Simulation summary

crystal	method	remark	form. energy [eV per atom]
amorphous Si50Sc27La23 oxide	r2SCAN	a learned potential made the glass	-3.319
amorphous Si58Al42 oxynitride with 33% N	r2SCAN	a learned potential made the glass	-2.300
a-Si₂₅.₈Ta₆.₉Ti₃.₆O₃₈.₈N₂₄.₈	r2SCAN	a learned potential made the glass	-2.111
amorphous germanium-silicon-tellurium (21 at.% Ge, 15 at.% Si and 64 at.% Te)	r2SCAN+D3	a learned potential made the glass	0.040
a-Si₂₃.₆Al₁₁.₆O₆₄.₇	r2SCAN	a learned potential made the glass	-2.947
a-Si₂₆.₂Sr₁₀.₇O₆₃.₁	r2SCAN	a learned potential made the glass	-3.044
amorphous germanium-arsenic-selenium (32 at.% Ge, 23 at.% As and 45 at.% Se)	r2SCAN+D3	a learned potential made the glass	-0.074
a-Al₂₆.₉Si₇.₇Sc₃.₈O₆₁.₅	r2SCAN	a learned potential made the glass	-3.127
a-Si₃₀.₃La₆.₂O₅₀.₈N₁₂.₇	r2SCAN	a learned potential made the glass	-2.607
amorphous arsenic-sulfur (46 at.% As and 54 at.% S)	r2SCAN+D3	a learned potential made the glass	-0.052
a-La₂₄.₅Si₁₅.₆O₄₃.₇N₁₆.₂	r2SCAN	a learned potential made the glass	-2.856
a-Mg₂₀.₄Si₂₀.₄O₅₅N₄.₁	r2SCAN	a learned potential made the glass	-2.783